Simulation summary

r2SCAN+rVV10 predicts that tetragonal PdNi2V (P4/mmm, No. 123) has a D(E) averaged from about 0.4 eV below to about 0.4 eV above EF of 0.888 states/eV per atom, a spin polarisation near the Fermi level of 80.40 %, a max. atomic spin moment ms of 1.380 Bohr magnetons and an E_mix (ref. VPd3 and VNi3, both Pm-3m) of 46.07 meV/atom.

vdW-DF-cx gives cubic PtNi3Si8 (Pm-3m, No. 221) a D(E) averaged from about 0.4 eV below to about 0.4 eV above EF of 0.286 states/eV per atom and an E_mix (ref. NiSi2 and PtSi2, both Fm-3m) of 16.28 meV/atom.

optB88-vdW predicts that monoclinic ZnGeAs2 (zinc germanium arsenide) (C2, No. 5) has a D(E) averaged from about 0.4 eV below to about 0.4 eV above EF of 0.124 states/eV per atom.

PBEsol+SOC gives fluorite-type lutetium dihydride a D(E) averaged from about 0.4 eV below to about 0.4 eV above EF of 0.196 states/eV per atom.

MS-PBEl predicts that CaRhN (P4/mmm) has a D(E) averaged from about 0.4 eV below to about 0.4 eV above EF of 0.432 states/eV per atom.

SOGGA gives tetragonal AuCuLu10 (I4/mmm, No. 139) (+2.4% uniaxial strain along [001], other dimensions held) a D(E) averaged from about 0.4 eV below to about 0.4 eV above EF of 1.257 states/eV per atom, a strain energy Es of 2.926 meV/atom and a tension-positive uniaxial stress of 1.896 GPa.

HSE06 predicts that orthorhombic MnNiLaGe2 (F222, No. 22) has a D(E) averaged from about 0.4 eV below to about 0.4 eV above EF of 0.268 states/eV per atom, a spin polarisation near the Fermi level of 7.68 % and a max. atomic spin moment ms of 4.148 Bohr magnetons.

HSE12s predicts that L10 PdMn has a D(E) averaged from about 0.4 eV below to about 0.4 eV above EF of 0.298 states/eV per atom and a max. atomic spin moment ms of 4.653 Bohr magnetons. In the lab, PdMn (CuAuI type, P4/mmm) shows an ordered moment of 4.4 μB (for Mn, 298 K, neutron diffraction).

rVV10 gives 3R-niobium diselenide (R3m, No. 160) a D(E) averaged from about 0.4 eV below to about 0.4 eV above EF of 0.757 states/eV per atom and a highest Γ-point phonon frequency of the simulation cell of 266.2 1/cm.

LDA gives tetragonal ordered Ba0.25Sr0.75NiSi (I4mm, No. 107) (+2.25% biaxial strain in the (100) plane) a D(E) averaged from about 0.4 eV below to about 0.4 eV above EF of 0.705 states/eV per atom.

r²SCAN gives monoclinic SnInPt10 (C2/m, No. 12) a D(E) averaged from about 0.4 eV below to about 0.4 eV above EF of 0.793 states/eV per atom, a highest Γ-point phonon frequency of the simulation cell of 187.3 1/cm and an E_mix (ref. Pt5In and Pt5Sn, both C2/m) of -2.931 meV/atom.

LDA gives trigonal Mo3TiSi2C6 (P3m1, No. 156) (+1.5% uniaxial strain along [0001], other dimensions held) a D(E) averaged from about 0.4 eV below to about 0.4 eV above EF of 0.440 states/eV per atom.

WC gives cubic AlZn3 (Pm-3m, No. 221) a D(E) averaged from about 0.4 eV below to about 0.4 eV above EF of 0.270 states/eV per atom.

SCAN+rVV10 predicts that trigonal ordered ZrS0.75Se0.5Te0.75 (P3m1, No. 156) has a D(E) averaged from about 0.4 eV below to about 0.4 eV above EF of 0.411 states/eV per atom.

PBEsol gives antiperovskite ZnNi3C a D(E) averaged from about 0.4 eV below to about 0.4 eV above EF of 0.700 states/eV per atom and a highest Γ-point phonon frequency of the simulation cell of 751.8 1/cm.

r2SCAN+SOC predicts that tetragonal Pt8IrCo (P4/m, No. 83) has a D(E) averaged from about 0.4 eV below to about 0.4 eV above EF of 1.100 states/eV per atom, a max. atomic spin moment ms of 2.276 Bohr magnetons, a magnitude of the largest atomic orbital magnetic moment of 0.046 Bohr magnetons and an E_mix (ref. CoPt4 and IrPt4, both I4/m) of -13.75 meV/atom.

r²SCAN predicts that cubic AuAgTi6 (Pm-3, No. 200) has a D(E) averaged from about 0.4 eV below to about 0.4 eV above EF of 1.078 states/eV per atom, a highest Γ-point phonon frequency of the simulation cell of 307.6 1/cm and an E_mix (ref. Ti3Au and Ti3Ag, both Pm-3n) of 1.635 meV/atom.

optB88-vdW gives tetragonal ordered NbSi0.5Ge0.5Se (P-4m2, No. 115) a D(E) averaged from about 0.4 eV below to about 0.4 eV above EF of 0.466 states/eV per atom.

PBEsol gives orthorhombic Sn2GaMn6Si3 (Cmmm, No. 65) (at 16 GPa) a D(E) averaged from about 0.4 eV below to about 0.4 eV above EF of 1.009 states/eV per atom, a spin polarisation near the Fermi level of -27.37 % and a max. atomic spin moment ms of 1.292 Bohr magnetons.

r²SCAN predicts that rhombohedral Re3FeTiSc (R3m, No. 160) has a D(E) averaged from about 0.4 eV below to about 0.4 eV above EF of 0.630 states/eV per atom, a spin polarisation near the Fermi level of 5.27 %, a highest Γ-point phonon frequency of the simulation cell of 320.9 1/cm, a max. atomic spin moment ms of 2.645 Bohr magnetons and an E_mix (ref. ScTiFe4 and ScTiRe4, both F-43m) of -8.961 meV/atom.

TASK gives Au3Tl2InO6 (C2/m) a D(E) averaged from about 0.4 eV below to about 0.4 eV above EF of 0.209 states/eV per atom.

PBEsol+SOC predicts that tetragonal GaMn2Ta (P4/mmm, No. 123) has a D(E) averaged from about 0.4 eV below to about 0.4 eV above EF of 0.689 states/eV per atom, a max. atomic spin moment ms of 1.474 Bohr magnetons and a magnitude of the largest atomic orbital magnetic moment of 0.039 Bohr magnetons.

vdW-DF-cx gives CoRh3O8 (R-3m) a D(E) averaged from about 0.4 eV below to about 0.4 eV above EF of 0.866 states/eV per atom, a spin polarisation near the Fermi level of -12.74 % and a max. atomic spin moment ms of 0.554 Bohr magnetons.

PBEsol gives tetragonal Pt2CoHf (P4/mmm, No. 123) (remark: doubtful: it relaxed to a cell whose proportions differ from the given one's by over 8%) a D(E) averaged from about 0.4 eV below to about 0.4 eV above EF of 0.602 states/eV per atom, a spin polarisation near the Fermi level of -53.18 % and a max. atomic spin moment ms of 0.847 Bohr magnetons.

rVV10 gives rhombohedral Ni3Se5O (R3, No. 146) a D(E) averaged from about 0.4 eV below to about 0.4 eV above EF of 0.555 states/eV per atom, a Hill shear modulus of 23.26 GPa, a Hill Young's modulus EH of 61.43 GPa, a highest Γ-point phonon frequency of the simulation cell of 363.9 1/cm and an isotropic Poisson ratio (VRH) of 0.321.

LDA predicts that orthorhombic ordered TiAuIn0.5Ga1.5 (Fmmm, No. 69) has a D(E) averaged from about 0.4 eV below to about 0.4 eV above EF of 0.505 states/eV per atom.

HSE06+D3(BJ) predicts that HfTa2Pt2S10 (C2/m) (+1.5% biaxial strain in the (100) plane, other dimensions held) has a D(E) averaged from about 0.4 eV below to about 0.4 eV above EF of 0.238 states/eV per atom, a strain energy Es of 5.328 meV/atom and a half-trace of the in-plane stress tensor (compression negative) of 2.884 GPa.

HSE12s predicts that orthorhombic ordered Ca2In0.5Ga2.5Si (Imm2, No. 44) has a D(E) averaged from about 0.4 eV below to about 0.4 eV above EF of 0.312 states/eV per atom.

HSE06 gives trigonal Al3N2P (P3m1, No. 156) (+1.5% shear strain between [0001] and [11-20]) a D(E) averaged from about 0.4 eV below to about 0.4 eV above EF of 0.022 states/eV per atom, a strain energy Es of 0.626 meV/atom and a shearing stress of 1.012 GPa.

HSE06 predicts that monoclinic Al3Ti6CN2 (Cm, No. 8) has a D(E) averaged from about 0.4 eV below to about 0.4 eV above EF of 0.353 states/eV per atom, a Hill shear modulus of 129.9 GPa, a Hill Young's modulus EH of 307.8 GPa, a highest Γ-point phonon frequency of the simulation cell of 703.8 1/cm, an E_mix (ref. Ti2AlN and Ti2AlC, both R3m) of -10.29 meV/atom and an isotropic Poisson ratio (VRH) of 0.185.

MS-PBEl gives trigonal GaBAsSb (P3m1, No. 156) (remark: doubtful: the cell isn't fully relaxed) a D(E) averaged from about 0.4 eV below to about 0.4 eV above EF of 0.148 states/eV per atom.

PBEsol gives Ni2Ta4S11O (Cm) a D(E) averaged from about 0.4 eV below to about 0.4 eV above EF of 0.474 states/eV per atom and a highest Γ-point phonon frequency of the simulation cell of 655.6 1/cm.